We ran r²SCAN on intermetallic Sr<sub>5</sub>Au<sub>2</sub>Ga (space group I4/mcm) and found that its μ_Ga is -0.06 μ_B. When HfTiCuZn (space group F-43m) is calculated with r²SCAN, the ε<sub>2</sub>^inter(3 eV) is 15 and the ε<sub>2</sub>^inter(5 eV) is 8.8. When the zinc nickel fluoride ZnNiF<sub>4</sub> (space group C2/c) is calculated with r2SCAN+U, the hole effective mass at 2° from the a axis is 6.2 m0 and the hole effective mass at 2° from the normal to the ab plane is 9.0 m0. When Tl2Sc2UTe6 (space group C2/m) is calculated with r2SCAN+rVV10, the U spin moment magnitude (with SOC) is 2.03 μ_B. When the rubidium uranium hafnium selenide Rb<sub>2</sub>U<sub>2</sub>HfSe<sub>6</sub> (space group C2/m) is calculated with r2SCAN+rVV10 shifted to the HSE06 gap, the calculated absorption edge offset above E<sub>g</sub> is 0.03 eV, the optical absorption edge at 10 μm⁻¹ (direct transitions only) is 1.14 eV and the ideal solar cell efficiency for a 0.5 μm thick absorber with direct absorption only is 30.0 %. When Al<sub>7</sub>BN<sub>8</sub> (space group Cm) is calculated with HSE, the calculated E<sub>g</sub> (with SOC) is 5.08 eV. We ran r²SCAN on intermetallic Ta<sub>2</sub>VW<sub>5</sub> (space group I4/mmm) and found that its real part of the dielectric function at 633 nm is -1.8 and its imaginary part of the dielectric constant at a wavelength of 633 nm is 23. We ran r²SCAN on the barium vanadium oxide BaV<sub>8</sub>O<sub>21</sub> (space group P-1) and found that its average volume of barium atoms by Bader partitioning is 25.7 Å3, its average volume of vanadium atoms by Bader partitioning is 6.7 Å3 and its average volume of oxygen atoms by Bader partitioning is 14.4 Å3. When Sr2Ge3O8 (space group P21/c) is calculated with r²SCAN, the distance between the nearest germanium and oxygen atoms is 1.70 angstrom and the distance between the nearest strontium and oxygen atoms is 2.47 angstrom. When Pd6Si2B (space group P-62m) is calculated with r²SCAN, the average Pd Bader charge is -0.25 e, the average Si Bader charge is 0.69 e and the average B Bader charge is 0.10 e. We ran r2SCAN+rVV10 on PaBrCl<sub>3</sub> (space group C2/m) and found that its Pa spin moment magnitude (with SOC) is 0.85 μ_B. When Na3InSb2 (space group P21/c) is calculated with r2SCAN+rVV10 shifted to the HSE06 gap, the calculated absorption edge offset above E<sub>g</sub> is 0.24 eV, the optical absorption edge at 10 μm⁻¹ (direct transitions only) is 1.59 eV, the linear absorption coefficient (direct transitions, 589 nm) is 26 per μm and the ideal solar cell efficiency for a 0.5 μm thick absorber with direct absorption only is 24.2 %. When the silver palladium fluoride Ag<sub>7</sub>PdF<sub>12</sub> (space group R-3) is calculated with HSE, the calculated band-gap energy is 0.00 eV. We ran HSE on K<sub>2</sub>Ni<sub>2</sub>TeO<sub>6</sub> (space group C2/m) and found that its largest absolute integrated magnetization in any Ni atomic sphere is 1.71 μ_B. When intermetallic TaVAl (space group Imma) is calculated with r²SCAN, the mean atomic volume is 15.4 Å³ per atom. We ran r2SCAN+rVV10 shifted to the HSE06 gap on the cesium silver manganese sulfide Cs<sub>2</sub>AgMnS<sub>4</sub> (space group Fddd) and found that its refractive index along the a axis at 589 nm is 3.22, its refractive index at 589 nm for light polarized along b is 2.32 and its n (E ∥ c, λ = 589 nm) is 2.63.